Q: What does r²SCAN give for a Zn_Ge center in diamond-cubic Ge [Fd-3m] (q = -2)?
A: The displacement of Zn from the lattice site is 0.00 Å.

Q: What does scalar-relativistic r2SCAN give for the B + Nb system (two neutral atoms in free space) (lowest electronic state found, classical scattering, repulsive part of the potential, Nb projectile on a stationary B target, lab-frame energy) (remark: not checked against measurements)?
A: The nuclear stopping cross section (at 959 eV) is 422 eV Å², the nuclear stopping cross section (at 2878 eV) is 720 eV Å², the nuclear stopping cross section (at 9594 eV) is 1080 eV Å² and the nuclear stopping cross section (at 28783 eV) is 1380 eV Å².

Task: estimate the harmonic transition-state theory on r2SCAN+rVV10//rev-vdW-DF2 result for SiHSiH_ad → 2 SiH_ad on Ru(10-11) (remark: the same calculation in rev-vdW-DF2 missed its lab check on barriers; an adsorbate has partly split).
Answer: log10 of the forward rate constant in s⁻¹ (200 °C) 4.5, log10 of the forward rate constant in s⁻¹ (300 °C) 5.9 and log10 of the forward rate constant in s⁻¹ (400 °C) 7.0

Q: What does ωB97M-V/SMD//B3LYP-D4 give for the hydrolysis of the Si–C bond of SiF3-CH3 (a low-k organosilicate cluster model) in aqueous solution (2 additional explicit water molecules, pure water, associative mechanism) (remark: this method missed its lab check)?
A: The gas-phase electronic part of the Gibbs energy barrier at 25 °C is 102.5 kJ/mol, the continuum solvation part of the Gibbs energy barrier at 25 °C is 1.6 kJ/mol, the zero-point part of the Gibbs energy barrier at 25 °C is 3.7 kJ/mol, the thermal enthalpy part of the Gibbs energy barrier at 25 °C is -6.9 kJ/mol and the entropic (-TΔS) part of the Gibbs energy barrier at 25 °C is 56.7 kJ/mol.

Task: estimate the scalar-relativistic LDA result for the Mn + Rb system (two neutral atoms in free space) (lowest-energy state found, with respect to the isolated atoms) (remark: not checked against measurements).
Answer: interaction energy (1.2 Å apart) 46.67 eV, interaction energy (1.3 Å apart) 30.12 eV, interaction energy (1.4 Å apart) 19.40 eV, interaction energy (1.5 Å apart) 12.51 eV, interaction energy (1.6 Å apart) 8.134 eV and interaction energy (1.8 Å apart) 3.775 eV

Q: What does HSE give for Zr2PdSb3 [P-4m2] (after r2SCAN structural relaxation)?
A: The mean Fermi velocity is 6.93 ×10⁵ m/s.

Task: estimate the r2SCAN+rVV10 result for (1-ethyl-1,4-cyclohexadiene)(ethylbenzene)ruthenium adsorbed on a full inhibitor layer of acetylacetone (enol) (bound by Hacac → C5H7O2* + ½ H2; 3.4 per nm²), less one molecule per cell, on bare TiN(100) (1.78 nm² cell) (remark: its electronic state is in doubt).
Answer: shortest distance from the molecule's Ru to an inhibitor's H 3.05 Å, height of the precursor's Ru above the undisturbed layer's top heavy atom 3.1 Å and net Bader charge of the adsorbed molecule 0.01 e

Task: estimate the HSE06 (relaxed in HSE06) result for interstitial oxygen in low-density amorphous InGaZnO4 (5.24 g/cm³) (at a site where it rests at charge 0 as a peroxide ion, with O bonded to Ga at 1.87 Å, Zn at 2.11 Å, and O bonded to Ga at 1.91 Å, In at 2.54 Å) (remark: a learned potential made the glass; not checked against measurements, and a related check on crystals missed; one site in one model; a lower form of another sort isn't counted).
Answer: transition level below conduction band (0/-1) 0.71 eV, transition level below conduction band (-1/-2) 1.72 eV, transition level above valence band (0/-1) 1.68 eV and transition level above valence band (-1/-2) 0.67 eV